Simulation summary

Nb₂Pt [I4/mcm, no. 140]; PBEsol+DMFT; largest lasting moment of a d shell in the paramagnet: 0.106 μB; largest instantaneous moment of a d shell: 1.750 μB; mass enhancement of the quasiparticles: 1.110
InNiF₃ [Pm-3m, no. 221]; PBEsol+DMFT; largest lasting moment of a d shell in the paramagnet: 1.940 μB; largest instantaneous moment of a d shell: 1.956 μB
Fe₂Co₃Ga [P-3m1, no. 164], +1% (0001) biaxial strain; PBEsol+DMFT; largest lasting moment of a d shell in the paramagnet: 2.526 μB; largest instantaneous moment of a d shell: 2.753 μB
La2Ni2O5 [Pbam]; PBEsol+DMFT; largest lasting moment of a d shell in the paramagnet: 1.758 μB; largest instantaneous moment of a d shell: 1.835 μB
TaNbWMo [F-43m], +0.75% uniaxial strain along [001]; PBEsol+DMFT; largest lasting moment of a d shell in the paramagnet: 0.086 μB; largest instantaneous moment of a d shell: 1.739 μB; mass enhancement of the quasiparticles: 1.047
Ti₃Ga₄ [Immm, no. 71]; PBEsol+DMFT; largest lasting moment of a d shell in the paramagnet: 0.139 μB; largest instantaneous moment of a d shell: 1.666 μB; mass enhancement of the quasiparticles: 1.194
cubic perovskite barium nickel trioxide [Pm-3m, no. 221], with the lattice vectors of SrNiO₃; PBEsol+DMFT; largest lasting moment of a d shell in the paramagnet: 0.135 μB; largest instantaneous moment of a d shell: 1.240 μB; mass enhancement of the quasiparticles: 1.191
Cr₃Hf₂Ta₃C₈ [P2/m, no. 10], [001] axis strained uniaxially by +3%; PBEsol+DMFT; largest lasting moment of a d shell in the paramagnet: 1.280 μB; largest instantaneous moment of a d shell: 2.242 μB; mass enhancement of the quasiparticles: 2.350
CoPdSe3 [R3c]; PBEsol+DMFT; largest lasting moment of a d shell in the paramagnet: 0.300 μB; largest instantaneous moment of a d shell: 1.445 μB; mass enhancement of the quasiparticles: 1.312
K₂CuAuBr₆ [I4/mmm, no. 139], with the lattice vectors of K₂CuAuCl₆; PBEsol+DMFT; largest lasting moment of a d shell in the paramagnet: 0.002 μB; largest instantaneous moment of a d shell: 0.290 μB
NaMnO₂ (sodium manganese(III) oxide) [P-1, no. 2], with the lattice vectors of AgMnO₂; PBEsol+DMFT; largest lasting moment of a d shell in the paramagnet: 3.871 μB; largest instantaneous moment of a d shell: 3.949 μB
CrPt₆Ga [P4/mmm, no. 123]; PBEsol+DMFT; largest lasting moment of a d shell in the paramagnet: 3.267 μB; largest instantaneous moment of a d shell: 3.575 μB
Zr₂FeN [P6₃/mmc, no. 194]; PBEsol+DMFT; largest lasting moment of a d shell in the paramagnet: 0.688 μB; largest instantaneous moment of a d shell: 1.872 μB; mass enhancement of the quasiparticles: 1.903
V₃In [Cmcm, no. 63]; PBEsol+DMFT; largest lasting moment of a d shell in the paramagnet: 0.382 μB; largest instantaneous moment of a d shell: 1.990 μB; mass enhancement of the quasiparticles: 1.423
Fe₇InN₂ [Fm-3m, no. 225], +0.75% (001) biaxial strain; PBEsol+DMFT; largest lasting moment of a d shell in the paramagnet: 2.707 μB; largest instantaneous moment of a d shell: 2.881 μB
rhombohedral LaCuO₃, +0.5% (0001) biaxial strain; PBEsol+DMFT; largest lasting moment of a d shell in the paramagnet: 0.109 μB; largest instantaneous moment of a d shell: 0.940 μB; mass enhancement of the quasiparticles: 1.317